[DFT (LDA)] Ti2Bi in I4/mmm, (100) surface, 8.1 Å film: density of states within about 0.2 eV of the Fermi energy = 1.599 states/eV per atom
[DFT-r2SCAN] SbScTe in Pnma, No. 62, (010) surface, 8.1 Å slab: density of states within about 0.2 eV of the Fermi energy = 0.152 states/eV per atom
[DFT-HSE06] TiRh2 in Cmmm, (010) surface, 11.8 Å film: density of states within about 0.2 eV of the Fermi energy = 0.606 states/eV per atom
[DFT-HSE06] Ba2In6Sn in P-3m1: density of states within about 0.2 eV of the Fermi energy = 0.434 states/eV per atom
[DFT-r2SCAN] CuRh in I41/amd, No. 141, (001) surface, 11.1 Å slab: density of states within about 0.2 eV of the Fermi energy = 1.419 states/eV per atom
[DFT-r2SCAN] NpPt in Cmcm, No. 63, (010) surface, 5.1 Å slab (remark: doubtful: the cells may be in different spin or electronic states, so their differences needn't come from the stated change): density of states within about 0.2 eV of the Fermi energy = 1.128 states/eV per atom, spin polarization around the Fermi energy = 58.77 %, highest spin moment of any atom = 4.051 Bohr magnetons
[DFT-r2SCAN] MgYAu4Zn2, (11-20) film, about 9 Å thick, with Cd for the outermost Au: density of states within about 0.2 eV of the Fermi energy = 0.365 states/eV per atom
[DFT (LDA)] Ag4AlZn5 in P4/mmm, No. 123: density of states within about 0.2 eV of the Fermi energy = 0.275 states/eV per atom
[N12] IrLa2Pd in P21/m, No. 11, (010) surface, 8.7 Å slab: density of states within about 0.2 eV of the Fermi energy = 0.744 states/eV per atom
[vdW-DF2] Ag8Rh in I4/mmm, No. 139, (110) surface, 12.0 Å slab: density of states within about 0.2 eV of the Fermi energy = 0.403 states/eV per atom
[r²SCAN-L] Ga2Hf in Cmmm, No. 65: density of states within about 0.2 eV of the Fermi energy = 0.304 states/eV per atom
[DFT (LDA)] SeTi3 in I-4, No. 82, (110) surface, 14.2 Å slab: density of states within about 0.2 eV of the Fermi energy = 1.089 states/eV per atom
[DFT-PBEsol] InZr5 in Cmmm, No. 65, (010) surface, 20.4 Å slab: density of states within about 0.2 eV of the Fermi energy = 1.311 states/eV per atom
[DFT-r2SCAN] Ag2InSr2 in C2/c, No. 15, (010) surface, 12.2 Å slab: density of states within about 0.2 eV of the Fermi energy = 0.704 states/eV per atom
[DFT-PBEsol] MoAl4 in I4/m, (100) surface, 9.8 Å film: density of states within about 0.2 eV of the Fermi energy = 0.590 states/eV per atom
[DFT-PBEsol] BiGa2Sn2 in P4/mbm, No. 127, (100) surface, 8.6 Å slab: density of states within about 0.2 eV of the Fermi energy = 0.485 states/eV per atom